Calculated properties

At the DFT-PBEsol level, the (001) surface of BaNiSi (Cmce) (7.5 Å film) shows a density of states within about 0.2 eV of the Fermi energy of 0.849 states/eV per atom.
At the mBEEF level, Pb_Al (3-fold site) in Hf2Al2Si2C5 (R3m, rhombohedral) (1-in-8 replacement) shows a density of states within about 0.4 eV of the Fermi energy of 0.206 states/eV per atom.
According to HSE12, the La2PtAl(11-20) surface (R3m, rhombohedral) (13.6 Å thick) has a calculated band-gap energy of 0.00 eV.
According to SevenNet-l3i5 (machine-learned potential), the Mg5Pd4Sn(110) surface (P4/mmm, tetragonal) (4.4 Å thick) has a γ_surf of 0.78 J/m².
At the DFT-PBEsol level, the CoNi2Sn4(110) surface (C2/m, monoclinic) (7.6 Å thick) shows a γ_surf of 1.32 J/m².
At the DFT-HSE06 level, Pb2SnTeSe2 (Cm, monoclinic) shows a mean atomic volume of 30.8 A^3/atom.
At the r²SCAN+SOC level, TiNb3 (Fm-3m, cubic) shows a density of states within about 0.2 eV of the Fermi energy of 1.711 states/eV per atom and a mean Fermi velocity ⟨v_F⟩ of 4.174 10⁵ m/s.
At the DFT-PBEsol level, H_i^0 in CsSnGaF6 (P1, triclinic) (pure-element reservoirs, 27-atom supercell) shows a formation enthalpy of 1.68 eV.
At the PBEsol+D3(BJ) level, Sr4Bi2O (I4/mmm, tetragonal) shows an electron effective mass of 0.08 m_0.
At the DFT-r2SCAN level, the (001) surface plane of Hf3N4 (trihafnium tetranitride) (C2/m, monoclinic) (16.2 Å thick) shows a γ_surf of 1.47 J/m².
At the EAM (force field) level, the Ta2W2Mo(11-20) surface (R-3m, rhombohedral) (9.0 Å thick) shows a γ_surf of 2.28 J/m².
According to DFT-HSE06, Ag2BiSbF8 (I4/mmm) has a formation enthalpy of -1.95 eV atom⁻¹.
At the DFT-r2SCAN level, the Ti8In(100) surface (I4/mmm, tetragonal) (17.7 Å thick) shows a mean nearest-neighbour distance of 2.835 Å, a slab thickness between the outermost nuclei of 16.17 Å and a smallest interatomic separation of 2.755 Å.
At the PBEsol+DMFT level, InCrO3 (R-3) shows a maximum long-time d-shell magnetic moment in the paramagnetic phase of 2.931 μB and a highest instantaneous on-site magnetic moment of the d electrons of 3.066 μB.
According to DFT-PBEsol, the Mg4IrCu2(0001) surface (R-3m, rhombohedral) (14.1 Å thick) has a density of states within about 0.2 eV of the Fermi energy of 0.560 states/eV per atom.
According to MACE-MPA-0 (machine-learned potential), Sn_Ge in La5Rh2Ge (Fmmm, orthorhombic) (1-in-4 replacement) has a ΔE_sub of -0.10 eV.
According to optB88-vdW, an ultrathin sheet of ordered MoS1.2Se0.8 (Cm, monoclinic) (layer count 1) has a CBM depth below vacuum of 4.35 eV.
At the DFT-HSE06 level, the Ti3MoPt(110) surface (Cmcm, orthorhombic) (8.5 Å thick) (remark: doubtful: it includes the strain energy of another functional's geometry) shows a γ_surf of 2.55 J/m².
At the r²SCAN+D3(BJ) level, the BeZnS2(010) surface (Pmc2_1, orthorhombic) (6.3 Å thick) shows a valence band maximum below the vacuum level of 6.32 eV.
At the r²SCAN+SOC level, the Zr6IrCu5(010) surface (Cmmm, orthorhombic) (20.4 Å thick) shows a work function φ of 3.73 eV.
According to HSEsol, the AgCuAl2Te4(100) surface (I-42m, tetragonal) (12.1 Å thick) has a valence band maximum below the vacuum level of 5.67 eV.
According to DFT-HSE06, Al_Sn in Cu2CdSnS3Se (Cm, monoclinic) (1-in-4 replacement) has a calculated widest band gap in the vicinity of the Fermi level of 1.215 eV and a calculated energy gap between occupied and unoccupied states of 0.000 eV.
According to LDA+SOC, Te_I (next to 5 Na and 1 Tl) in Na3TlI4 (Cmmm, orthorhombic) (12.5% Te substitution) (remark: doubtful: the moment doesn't fit the electron count, so bands are partly filled on this k-mesh) has a net spin magnetic moment per cell of 0.573 μB, a largest atomic spin magnetic moment of 0.143 μB and a max. abs. orbital moment on a single atom of 0.025 μB.
At the DFT-PBEsol level, KReCl6 (Fm-3m, cubic) shows a magnetic moment per atom of 0.25 μB per atom.
According to DFT-r2SCAN, the ordered Rb0.5Li0.5Br(100) surface (P4/nmm, tetragonal) (10.0 Å thick) has a CBM depth below vacuum of 1.46 eV.
At the SevenNet-l3i5 (machine-learned potential) level, Ca2AsH (P4/nmm, tetragonal) shows a C44 of 14.69 GPa, a ν (Hill average) of 0.277, a polycrystalline longitudinal elastic wave velocity v_l of 4.829 km s⁻¹, a v_t (polycrystal) of 2.682 km s⁻¹ and an elastic Debye temperature θ_D of 323.9 K.
At the rVV10 level, Fe substituting for Mn in H4MnPO5F (P-1) (1 in 4) (remark: doubtful: the cell isn't fully relaxed) shows a net spin magnetic moment per cell of 19 μB and a largest atomic spin magnetic moment of 4.361 μB.
At the r²SCAN+SOC level, a neutral H interstitial in In4NP2As (Pmm2) (32-atom cell, from the pure elements) (remark: doubtful: it includes the strain energy of another functional's geometry) shows a formation enthalpy of 0.50 eV.
At the DFT-r2SCAN level, In5N4P (R3m, rhombohedral) shows a mean atomic volume of 17.3 A^3/atom.
At the DFT-PBEsol level, the Pb2AuI7(100) surface (P-1, triclinic) (8.6 Å thick) shows a γ_surf of 0.11 J/m².
At the DFT-HSE06 level, Ti3Fe (Pm-3n) (remark: doubtful: the cell's symmetry or starting geometry may have kept it from a lower structure) shows a formation enthalpy of 0.44 eV atom⁻¹.
According to DFT-PBEsol, VRh2Ga (P4/mmm, tetragonal) has a mean atomic volume of 13.3 A^3/atom.